Simulation summary

According to HSE06, on the structure from r²SCAN+rVV10, InGaS3 (Cmc2_1, no. 36) has a high-frequency dielectric constant (HSE06) of 5.71.
According to r²SCAN+rVV10, Pt8Au (P-3m1, no. 164) has a crystallographic density Dx of 21.14 g/cm^3, a formation energy ΔEcp relative to the most competing phases of 14 meV per atom, an E_coh per atom of 5.85 eV per atom and a D(EF) of 1.48 per eV per atom.